{"compound": "rutile-type molybdenum(IV) oxide", "system": "(001)-oriented surface, 6.7 Å thick film", "method": "r2SCAN", "average distance from each atom to its closest neighbor [angstrom]": 1.916, "height difference between the highest and lowest nuclei in the film [angstrom]": 5.293, "shortest interatomic distance [angstrom]": 1.872}
{"compound": "MoP (molybdenum monophosphide)", "space_group": "P-6m2, no. 187", "system": "(11-20)-oriented surface, 6.4 Å thick film", "method": "PBEsol", "average distance from each atom to its closest neighbor [angstrom]": 2.394, "height difference between the highest and lowest nuclei in the film [angstrom]": 5.054, "shortest interatomic distance [angstrom]": 2.360}
{"compound": "LaIrSi3", "space_group": "I4mm, no. 107", "system": "(100)-oriented surface, 4.3 Å thick film", "method": "PBE", "average distance from each atom to its closest neighbor [angstrom]": 2.543, "height difference between the highest and lowest nuclei in the film [angstrom]": 2.392, "shortest interatomic distance [angstrom]": 2.389}
{"compound": "LiCuO", "space_group": "I4/mmm, no. 139", "system": "(100)-oriented surface, 8.5 Å thick film", "method": "PBE", "average distance from each atom to its closest neighbor [angstrom]": 1.868, "height difference between the highest and lowest nuclei in the film [angstrom]": 7.884, "shortest interatomic distance [angstrom]": 1.837}
{"compound": "ScGe2SbS5", "space_group": "P3m1", "system": "sheet, 1 layer", "method": "rev-vdW-DF2", "average distance from each atom to its closest neighbor [angstrom]": 2.640, "thickness d from the bottommost to the topmost atom [angstrom]": 12.48, "cell parameter a [angstrom]": 3.814}
{"compound": "CuO", "space_group": "P42/mmc", "system": "(101) surface, 10.3 Å film", "method": "PBE", "average distance from each atom to its closest neighbor [angstrom]": 1.910, "height difference between the highest and lowest nuclei in the film [angstrom]": 8.809, "shortest interatomic distance [angstrom]": 1.856}
{"compound": "Sb2Te3", "space_group": "Pnma", "system": "sheet, 1 layer", "method": "PBE+D3(BJ)", "average distance from each atom to its closest neighbor [angstrom]": 2.913, "thickness d from the bottommost to the topmost atom [angstrom]": 6.621, "cell parameter a [angstrom]": 4.229, "length of lattice vector b [angstrom]": 10.24}
{"compound": "InGaSe2", "space_group": "R3m, no. 160", "system": "free-standing 2D crystal, N = 4 layers", "method": "PBE+D3(BJ)", "average distance from each atom to its closest neighbor [angstrom]": 2.571, "thickness d from the bottommost to the topmost atom [angstrom]": 29.47, "mean spacing of neighbouring layers [angstrom]": 8.119}